{"compound": "α-cristobalite SiO₂(101) surface with 4.9 single silanol groups/nm²", "system": "reaction Zr-O-H* + LaCp3 → Zr-O-La(C5H5)2* + CpH (next cycle's ligand exchange; following O-H* + ZrCl4 → O-ZrCl3* + HCl and then O-ZrCl3* + H2O → O-ZrCl2(OH)* + HCl and then O-ZrCl2(OH)* + H2O → O-ZrCl(OH)2* + HCl and then O-ZrCl(OH)2* + H2O → O-Zr(OH)3* + HCl; the grafted Zr is bonded to one O and one OH of the surface), 1.63 nm² cell", "method": "RPBE//r²SCAN+rVV10", "remark": "r2SCAN+rVV10 missed its lab check on barriers", "energy barrier relative to the adsorbed reactants [eV]": 0.52, "ETS relative to the separated reactants [eV]": 0.73, "activation barrier for the reverse reaction, starting from the adsorbed products [eV]": 0.70, "overall energy barrier including desorption (largest rise from any state to a subsequent one) [eV]": 0.73}